Simulation summary

[r²SCAN] orthorhombic Sr3WN4 in Pbca, orthorhombic: net magnetic moment μ = 0.00 μ_B/atom
[r²SCAN] orthorhombic PtGe2 (platinum digermanide) in Pnnm, orthorhombic, H_i: binding energy (BE) of one additional H atom = -0.40 eV, lattice volume expansion due to a single hydrogen interstitial = 9.0 Å³, change in total cell magnetisation on addition of one hydrogen atom = 0.00 μ_B